{"formula": "SrCaTiMnO6", "sg": "Pmmm", "xc": "DFT (PBEsol)", "mean nearest-neighbour (NN) distance of calcium for a coordination number of 12 [Å]": 2.682}